Simulation summary

a-SiO₂, one triplet O2 molecule, at one cell's bottleneck, in a ring of 9 Si and 9 O atoms, centred 2.66 Å from the nearest atom of the undisturbed glass, closest contact O to O 2.73 Å
functional: r²SCAN+rVV10
remark: a learned potential made the glass; the search can miss sites where the gas takes an electron or reacts
length of the hop over the barrier: 3.3 Å
largest net move of an atom of the glass in the hop over the barrier: 0.2 Å
barrier of that single hop from its shallower side (at coarser settings): 0.00 eV
barrier of that single hop from its deeper side (at coarser settings): 0.18 eV

carbon-doped oxide (SiCOH) with two CH3 for every three Si (amorphous Si₂₇C₁₈O₄₅H₅₄ model), one Xe atom, at one cell's bottleneck, centred 1.86 Å from the nearest atom of the undisturbed glass, closest contact Xe to H 3.00 Å
functional: r²SCAN+rVV10
remark: the glass is a bond-switching model; one of the path's saddles is unconfirmed, so the barrier may be too low; a lower path may be missing
length of the hop over the barrier: 6.9 Å
largest net move of an atom of the glass in the hop over the barrier: 2.9 Å
barrier of that single hop from its shallower side (at coarser settings): 0.65 eV
barrier of that single hop from its deeper side (at coarser settings): 0.70 eV

H-free a-SiO_xC_y with 9 at.% C (cell composition Si₄₂C₁₀O₆₄), one He atom, at one cell's bottleneck, in a ring of 12 Si, 1 C and 11 O atoms, centred 2.86 Å from the nearest atom of the undisturbed glass, closest contact He to O 2.87 Å
functional: r²SCAN+rVV10
remark: the glass is a bond-switching model; the top is approximate, as no saddle converged
length of the hop over the barrier: 4.0 Å
largest net move of an atom of the glass in the hop over the barrier: 0.0 Å
barrier of that single hop from its shallower side (at coarser settings): 0.01 eV
barrier of that single hop from its deeper side (at coarser settings): 0.02 eV

BPSG with an atomic ratio B:P:Si = 3:2:14 (modeled as Si₂₈B₆P₄O₇₅), one CO2 molecule, at one cell's bottleneck, in a ring of 4 Si, 1 B, 2 P and 7 O atoms, centred 1.7 Å from the nearest atom of the undisturbed glass, closest contact C to O 2.40 Å
functional: r²SCAN+rVV10
remark: the glass is a bond-switching model
length of the hop over the barrier: 4.2 Å
largest net move of an atom of the glass in the hop over the barrier: 0.9 Å
barrier of that single hop from its shallower side (at coarser settings): 0.31 eV
barrier of that single hop from its deeper side (at coarser settings): 1.38 eV